Calculated properties

Calculations on CaLaAg₄ (space group Imm2) with hybrid DFT (HSE06) yield a V/N of 24.5 Å³/atom.

With DFT-PBEsol, we obtain for sodium hydroselenide (NaHSe) (space group R3̄m) a V/N of 18.6 Å³/atom.

Calculations on In₅P₄Sb (space group I4̄m2) with GFN1-xTB (tight binding) yield a V/N of 27.9 Å³/atom.

Calculations on Sc₂AsTe (space group P6₃/mmc) (-3% (0001) biaxial strain) with TM yield a V/N of 21.6 Å³/atom.